Simulation summary

TASK gives substitutional P at the Si site near the interface between SiO2 and the polar faces of 4H-SiC (2.3 Å into the amorphous SiO2 from interface 2, the C face, (000-1), of 4H-SiC against SiO2, at a site bonded to 1 C + 3 O) (remark: one site in one model; one charge is only metastable; its depth differs with its charge; the same calculation in HSE06 missed its lab check) an E(+1/0) − EV in terms of the 4H-SiC valence band edge of 3.88 eV.